At the r2SCAN+rVV10 level, a single Mo adatom on a pseudomorphic Mo overlayer one atomic layer thick on W(110) (remark: this method missed its lab check on metal adatoms; the added element's arrangement is assumed) shows an adsorption energy relative to the free atom (negative = bound) of -4.821 eV. At the RPBE level, an isolated Mo adatom on one W layer pseudomorphic with Ru(0001) (remark: the same calculation in r2SCAN+rVV10 missed its lab check on metal adatoms; the added element's arrangement is assumed) shows an adsorption energy relative to the free atom (negative = bound) of -5.081 eV. At the RPBE level, a Co adatom on Cu(100) (remark: the same calculation in r2SCAN+rVV10 missed its lab check on metal adatoms) shows an adsorption energy relative to the free atom (negative = bound) of -2.613 eV. According to RPBE, an isolated W adatom on one Ti layer pseudomorphic with Ta(110) (remark: the same calculation in r2SCAN+rVV10 missed its lab check on metal adatoms; the added element's arrangement is assumed) has an adsorption energy relative to the free atom (negative = bound) of -5.219 eV.